DFT results

formula; space group; system; expt.; method; remark; result
YFe2Cu5Al5; Cm, No. 8; -; -; DFT (PBE); -; "unit-cell parameter a 10.13 Å; b 8.538 Å; c 4.938 Å; ∠(a, c) of the conventional cell 119.0 deg"
HgCdSeTe; P4/mmm, No. 123; -; -; DFT (PBEsol); -; ΔHf -0.20 eV atom⁻¹
In2GaAlN4; P3m1; P3m1 order with 30% unlike pairs; -; MACE-MPA-0+D3(BJ) (machine-learned potential); -; V/N 13.2 A^3/atom
PtPdSi2; P21/m, No. 11; -; -; PET-OMat-S (machine-learned potential); -; V/N 15.2 A^3/atom
SrCaSn2O6; Fm-3m, No. 225; -; -; DFT (PBEsol); -; me* 0.21 m_e
hexagonal La2O3; P-3m1, No. 164; +4.5% shear strain between [1-100] and [11-20]; -; PET-OMAD-S (machine-learned potential); -; lowest optical-branch frequency at the BZ center (negative for an imaginary mode) 99.16 cm-1
WSiC2; Cm, No. 8; -1.6% biaxial strain in the (001) plane; -; DFT (PBE); -; electronic DOS in a window of about ±0.4 eV centered on the Fermi energy 0.331 states/eV per atom
Li2MgI4; P-42m, No. 111; -; -; DFT (PBE); without LO-TO splitting; top zone-centre optical mode 295 cm-1
InGaPAs; P3m1, No. 156; -; -; PET-MAD-S 1.6 (machine-learned potential); -; V/N 24.3 A^3/atom
TaVO5; P2/m, No. 10; +2% biaxial strain in the (001) plane; -; DFT (PBEsol); doubtful; me* 1.38 m_e
Cu2AuIn2; P3m1, No. 156; -; -; PET-OMat-S (machine-learned potential); -; compression modulus 82 GPa
ZrSnSe4; -; free-standing 2D crystal, -0.75% biaxial strain in its plane; -; revPBE; -; electron work function 5.78 eV
GdScO3; Pnma; -; -; HSEsol; -; net magnetization 1.40 Bohr magnetons per atom
Ti4Nb4Si5Ge3; Pm, No. 6; -1.5% uniaxial strain along [100]; -; DFT (PBEsol); -; "electronic DOS in a window of about ±0.4 eV centered on the Fermi energy 0.550 states/eV per atom; strain-induced change in total energy 0.849 meV/atom; σ (uniaxial, tension positive) -1.261 GPa"
Ga4Te3Se; P3m1; +2% uniaxial strain along [0001]; -; PBE+D3(BJ); -; hole effective mass mh* harmonically averaged over directions 0.179 m_e
PdPtSe2; P-3m1, No. 164; -; -; DFT (PBEsol); -; compression modulus 137 GPa
BN; P-6m2, No. 187; -; -; GLLB-SC; -; me* 0.82 m_e
PtSSe; -; free-standing 2D crystal; -; DFT (PBE); doubtful; valence band maximum below the vacuum level 6.35 eV
RuNiCu; I4mm, No. 107; +1% uniaxial strain along [100]; -; PET-MAD-S 1.6 (machine-learned potential); -; V/N 11.9 A^3/atom
AgAlTe2O8; P2/c, No. 13; on the lattice of AgAlW2O8; -; DFT (r2SCAN); -; electronic DOS in a window of about ±0.4 eV centered on the Fermi energy 0.232 states/eV per atom
In; Pm-3m, No. 221; -; In (face-centred tetragonal, I4/mmm): density 7.3 g/cm³ (293.2 K); DFT (PBE); -; "crystal density 6.595 g cm⁻³; nearest-neighbor distance averaged over all atoms 3.069 Å; unit-cell parameter a 3.069 Å; ⟨dNN⟩ (In site, 6-fold coordination) 3.069 Å"
NaAgCl2; R-3m; -; -; DFT (r2SCAN); -; V/N 21.6 A^3/atom
VGe2Bi; R3m, No. 160; -; -; DFT (PBE); -; calculated band gap Eg 0.00 eV
Rb2Sn2O3; R-3m, No. 166; +1% biaxial strain in the (0001) plane, other dimensions held; -; GLLB-SC; -; calculated band gap Eg 2.73 eV